Calculated properties

| Crystal | Symmetry | System | Functional | Result |
|---|---|---|---|---|
| Nb₂O₅(010) | Pmmn, no. 59 | 12.9 Å film | PET-OMat-S (machine-learned potential) | γ_surf 0.59 J/m2 |
| WMoSTe₃ | Imm2, no. 44 | - | rev-vdW-DF2 | electron effective mass m* 0.61 mₑ |